{"compound": "gas-phase reaction Al(N(CH3)2)2(CH3O) → Al(N(CH3)2)(CH3O) + N(CH3)2", "method": "a collision-limit estimate on ωB97M(2)//PBE0-D3(BJ) with Lindemann falloff", "remark": "not checked against measurements", "lg(k_upper / s⁻¹) at 300 °C, 100 Pa of N2": -15.0}
{"compound": "the gas-phase reaction Cu(iPr-amd) → CuH + CH3CH(CH3)NC(CH3)NC(CH3)CH3", "system": "iPr-amd: N,N'-diisopropylacetamidinate", "method": "optB88-vdW//PBE0-D3(BJ)", "remark": "not checked against measurements", "heat of reaction, ΔH, at 298 K [kJ mol⁻¹]": 104.2}
{"compound": "H-terminated Si0.5Ge0.5(100)-(2×1) with one H per dimer atom", "system": "etch step (*GeH)(*Si)2SiF + HF(g) → (*Si)2SiF2 + *GeH2 (HF breaking the Si-Ge dimer bond), initial d(Si–F) = 1.62 Å, d(Si–Si) = 2.35 and 2.36 Å, d(Si–Ge) = 2.46 Å at the reacting Si, 2.46 Å bond cleaved, 1.22 nm² supercell", "method": "RPBE//r2SCAN+rVV10", "remark": "r2SCAN+rVV10 missed its lab check on barriers; one random arrangement of the alloy", "forward barrier from the adsorbed state [eV]": 1.36, "transition-state energy relative to the separated reactants [eV]": 1.31, "energy barrier for the reverse reaction [eV]": 2.25}
{"compound": "gaseous CoFCl2", "system": "name: dichlorofluorocobalt", "method": "binary-encounter-Bethe (BEB) theory on Hartree-Fock orbitals with an ωB97M-V threshold", "remark": "not checked against measurements; Hartree-Fock's electronic state may differ from DFT's", "peak electron-impact total ionization cross section (TICS) [Å²]": 9.03, "peak position of the electron-impact ionization cross section [eV]": 84}
{"compound": "the reactant complex of the gas-phase reaction CH3CH2OH + SiH(NH2)3 → H2 + Si(NH2)3(OCH2CH3)", "system": "singlet; second reactant: a molecular model of a hydride on nitride; surface modeled: silicon nitride", "method": "ωB97X-D3(BJ)", "r_Si–O (bond formed during the reaction) [angstrom]": 3.60, "Mayer bond order for the silicon–oxygen bond established in the course of the reaction": 0.00}
{"compound": "partially I-substituted Si(100)-(2×1):H (one H per dimer atom, 1.7 H nm⁻² exchanged for I)", "system": "removal of one surface atom as SiI2(g), 1.18 nm² surface cell", "method": "RPBE//r2SCAN+rVV10", "remark": "not checked against measurements; an upper bound", "removal energy of the most easily removed site found, with surface species providing any ligands [eV]": 4.86}
{"compound": "bare InAs(110)", "system": "reaction MoO2Cl2 → MoO2Cl* + Cl* (dissociative adsorption), 1.57 nm² cell", "method": "HSE06-D3(BJ)//r2SCAN+rVV10", "remark": "not checked against measurements", "E_ads before reaction (negative = bound) [eV]": -1.61, "energy change on going from the separated reactants to the product [eV]": -1.92}
{"compound": "aqueous Al-O scission with H2O2 as the etching species (no O-O cleavage, Al(OH)2(H2O)-OAl(OH)2(H2O) cluster for Al2O3)", "system": "explicit solvation by 3 further H2O, 1 mol dm⁻³ etchant, mechanism in which the metal first coordinates the new ligand", "method": "ωB97M-V/SMD//B3LYP-D4", "remark": "this method missed its lab check; the change with temperature is unreliable; the metal has fewer neighbors than in many solids, so may react far more easily than its film; the metal may hold too few waters; ωB97M-V's barriers on metals are below measured ones; forms with a further bridge, which can be much lower, were left out", "maximum Gibbs energy rise from the reactants or any minimum to a later transition state at 80 °C [kJ mol⁻¹]": 63.7, "log10 of the reaction rate per bond in 1/s from the Eyring equation at 80 °C with 1 M etchant": 3.4}
{"compound": "aqueous [Hf(C2H3O2)(OH)5]²⁻", "system": "distorted pentagonal bipyramidal, singlet, ligand bound by 2 carboxyl O; ligand, in any protonation state: acetate", "method": "ωB97M-V/SMD//B3LYP-D4 with no outer waters", "highest occupied molecular orbital (HOMO) energy [eV]": -9.858, "LUMO energy level (E_LUMO, potentially a diffuse state) [eV]": 0.929, "gas-to-solution transfer energy (continuum solvent model) [kJ mol⁻¹]": -907.5, "dipole moment μ about the centre of mass [D]": 8.19}
{"compound": "GeH(GeH3)(OH)–H + HF reaction in water (Ge–H cleavage, germanium cluster model)", "system": "reactants plus 3 explicit H2O, etchant conc. 1 M, direct non-adduct route", "method": "PBE0-D3(BJ)/SMD//B3LYP-D4", "remark": "this method missed its lab check; ωB97M-V's barriers for Ge and SiGe are far above those from measured etch rates", "maximum Gibbs energy rise from the reactants or any minimum to a later transition state at 25 °C [kJ mol⁻¹]": 116.6, "log10 of the reaction rate per bond in 1/s from the Eyring equation at 25 °C with 1 M etchant": -7.6}
{"compound": "(010) 180° domain wall in orthorhombic Pca21 HfO2", "system": "wall preserving the tetragonal pattern but offsetting the polar layers by half a cell, Δa/a = 0% and Δb/b = +1.5% at right angles to the polar axis", "method": "GGA-PBEsol", "remark": "not checked against measurements", "wall energy [mJ/m²]": 343.2, "Eb for whole-wall migration by one step, oxygen staying within its cation tetrahedron [mJ/m²]": 65.0, "polarization discontinuity across the wall, O retained in its cation tetrahedron [μC/cm2]": 104.4}
{"compound": "amorphous SiO2 with 4.1 OH groups/nm²", "system": "In atom (bonded to 3 Cl, and to O of the surface) of intact adsorbed InCl3, adsorbed at a surface density of 0.69 × 10¹⁴ per cm²", "method": "PBEsol ΔSCF on r2SCAN+rVV10 geometries", "remark": "its lab check passed, but had no case like this; one small patch, and a learned potential made the glass; the surface is metastable, as it has a lower form; its calibration, in a metal, may not carry over", "BE(In 3d5/2) relative to E_vac of the surface prior to adsorption (single-line experimental calibration) [eV]": 451.57}
{"compound": "the gas-phase dissociative electron attachment e⁻ + HCOCl → CHCl + O⁻", "method": "r2SCAN-D4//ωB97X-D3(BJ)", "remark": "not checked against measurements; a ground state's spin is unsure", "thermodynamic threshold energy at 0 K [eV]": 6.29}
{"compound": "B-tantalum(V) oxide", "system": "Sr_Ta center", "method": "DD-RSH-CAM", "nearest-neighbor Sr-O distance (charge state -3) [angstrom]": 2.24, "distance of the Sr atom from the lattice site, charge -3 [angstrom]": 0.17}
{"compound": "SiO2 on strained Si0.5Ge0.5(001) lattice-matched in plane to Si", "system": "Si atom (bonded to 2 O at 1.67 Å, 1 B at 1.94 Å and 1 Ge at 2.42 Å; bonded to the added B; 0.5 Å into the amorphous SiO2 from the interface) at a Si dangling bond (backed by two Si and one Ge, a centre of the Pb family) with B in place of the Si (charge -1; spin moment 1 μB; 1.1 Å into the Si0.5Ge0.5 from the interface) in a stack", "method": "r2SCAN ΔSCF on HSE06 geometries", "remark": "atoms' shifts narrowly missed their lab check; one small model of the interface; the alloy is an ordered stand-in; the mean of any spin-split line; the frozen core made Si's shifts 12% too large in test molecules; includes this model's interface dipole", "Si 2p XPS chemical shift relative to the average binding energy inside defect-free Si0.5Ge0.5 [eV]": 1.10}
{"compound": "H2 adsorbed on Si-terminated tetragonal WSi2(112)", "method": "detailed balance with unit sticking on rev-vdW-DF2", "remark": "this method missed its lab check on binding energies", "log10 of the rate constant for desorption in s⁻¹ at 200 °C": 11.3, "log10 of the rate constant for desorption in s⁻¹ at 300 °C": 11.2, "log10 of the rate constant for desorption in s⁻¹ at 400 °C": 11.2}
{"compound": "gas-phase reaction Ru(C2H5)Cp(CO) + SiH3OH → RuH(OSiH3)(C2H5)Cp(CO)", "system": "second reactant: a molecular model of a lone silanol, in its smallest model; surface modeled: silica", "method": "r2SCAN-D4//ωB97X-D3(BJ)", "remark": "not checked against measurements", "activation enthalpy ΔH‡ at 298 K for the singlet pathway from isolated reactants [kJ mol⁻¹]": 55.6}
{"compound": "monoclinic P21/c HfO2 with 18.8% cation-site Er doping and 4.69% of O sites vacant for charge compensation", "system": "zero pressure, one Hf26Er6O61 SQS", "method": "HSE", "remark": "not checked against measurements; 4f levels left out", "calculated band gap (counting any defect levels) [eV]": 5.4}
{"compound": "rutile-phase TiO2 containing 2 Ga and 2 Sb in place of Ti atoms per 8 formula units", "system": "lowest arrangement found, stress-free, space group Cmmm, the ideal rutile cell's axes a ≤ b", "method": "LDA", "remark": "the same calculation in PBEsol on the r2SCAN+rVV10 structure missed its lab check", "optical dielectric constant along the a axis": 5.37, "high-frequency dielectric constant along b": 5.37, "ε∞ along c": 6.51}
{"compound": "water-solvated [Ta(C10H12N2O8)(OH)(H2O)] complex", "system": "square antiprismatic, singlet, ligand bound by 2 amine N and 4 carboxyl O; ligand, in any protonation state: ethylenediaminetetraacetate", "method": "B3LYP-D4/C-PCM with no outer waters", "O–H bond length of the H with the most positive partial charge [angstrom]": 0.973, "zero-point energy [kJ mol⁻¹]": 734.1, "CN of Ta": 8}
{"compound": "hexagonal boron nitride", "system": "P_B center", "method": "DD-RSH-CAM", "remark": "this charge state isn't settled", "nearest-neighbor P-N distance (charge state -1) [angstrom]": 1.69, "distance of the P atom from the lattice site, charge -1 [angstrom]": 0.70}
{"compound": "the gas-phase dissociative ionization e⁻ + [GaBr3]2 → GaBr3⁺ + GaBr3 + 2 e⁻", "method": "PBE0-D3(BJ)//ωB97X-D3(BJ)", "remark": "not checked against measurements", "thermodynamic threshold energy at 0 K [eV]": 11.17}
{"compound": "gas-phase reaction Mn(EtCp)2 + H2O → Mn(EtCp)(OH) + EtCpH", "method": "transition-state theory on ωB97M(2)//PBE0-D3(BJ)", "remark": "not checked against measurements; a ground state's spin is unsure; the products need a change of spin; the barrier from the reactants' complex may be much higher", "lg(k′/s⁻¹) at 200 °C and 100 Pa coreactant partial pressure, pseudo-first-order": -17.6, "lg(k′/s⁻¹) at 300 °C and 100 Pa coreactant partial pressure, pseudo-first-order": -14.1, "lg(k′/s⁻¹) at 400 °C and 100 Pa coreactant partial pressure, pseudo-first-order": -11.6}
{"compound": "hexagonal silicon nitride", "space_group": "P6_3/m, hexagonal", "system": "β-Si3N4 prototype, balanced biaxial tensile strain in (10-10), Poisson relaxation allowed along the normal", "method": "r²SCAN", "volume strain εV at 0.8% in-plane biaxial strain [%]": 1.0, "volume strain εV at 2% in-plane biaxial strain [%]": 2.6, "volume strain εV at 4% in-plane biaxial strain [%]": 5.1, "volume strain εV at 6% in-plane biaxial strain [%]": 7.6, "volume strain εV at 8% in-plane biaxial strain [%]": 10.1, "volume strain εV at 10% in-plane biaxial strain [%]": 12.5}
{"compound": "gaseous ZnMe(hmds)", "system": "name: (bis(trimethylsilyl)amido)(methyl)zinc", "method": "ωB97M-V//ωB97X-D3(BJ)", "remark": "not checked against measurements", "VIE [eV]": 8.40, "adiabatic ionization energy (AIE) [eV]": 7.93}
{"compound": "molybdenum interstitial in amorphous Ni60Nb40", "system": "relaxed from the largest voids, site-averaged", "method": "PBEsol on r2SCAN geometries", "remark": "not checked against measurements; a learned potential made the glass; some hops end in hardly any well", "E_sol at the saddle point of the easiest hop, referenced to bulk Mo [eV]": 2.40}
{"compound": "gas-phase reaction BMe2(NHMe) → BHMe2 + HN=CH2", "method": "ωB97M(2)//PBE0-D3(BJ)", "remark": "not checked against measurements", "ΔrH(298 K) [kJ mol⁻¹]": 246.7}
{"compound": "full-Heusler LiIrGa2", "method": "PBEsol + Boltzmann transport with electron-phonon scattering", "remark": "the same calculation in r2SCAN missed its lab check", "ρph(295 K) [μΩ cm]": 16.7, "phonon-limited electron mean free path at 295 K, calculated as ρλ divided by the phonon-limited resistivity [nm]": 4.84}
{"compound": "HfF4(100) with one added HfF4 unit", "system": "reaction Hf(acac)* + F* + Sn(acac)2(g) → Hf(acac)2* + SnF(acac)(g) at the added Hf atom (originally bonded to 6 F), 1.52 nm² cell", "method": "RPBE//r2SCAN+rVV10", "remark": "not checked against measurements", "energy change on ligand uptake [eV]": -0.19}
{"compound": "gas-phase EI fragmentation pathway FeF(CO)4 + e⁻ → Fe(CO)4 + F⁺ + 2e⁻", "method": "ωB97M-V//ωB97X-D3(BJ)", "remark": "not checked against measurements; a ground state's spin is unsure", "thermodynamic threshold energy at 0 K [eV]": 21.40}
{"compound": "wurtzite ZnO with 2.08% of the anions replaced by Se", "system": "Zn48O47Se cell at its equilibrium lattice parameters", "method": "GGA-PBEsol", "remark": "not checked against measurements; the gap is narrow, which makes responses unsure", "stiffened longitudinal acoustic velocity along c [km/s]": 6.30}
{"compound": "gas-phase reaction Zn(OMe)2 + H2S → Zn(OMe)(SH) + MeOH", "method": "PBE0-D3(BJ)", "transition-state imaginary wavenumber (magnitude) [cm⁻¹]": 436, "S-H distance of the breaking bond at the TS [angstrom]": 1.488, "Zn-O distance of the breaking bond at the TS [angstrom]": 1.862, "r‡(O···H), forming [angstrom]": 1.428, "r‡(Zn···S), forming [angstrom]": 2.492}